Calculations on LiIn₂BiSe₂ (space group I4̄m2) with DFT-PBEsol yield a compression modulus of 32 GPa.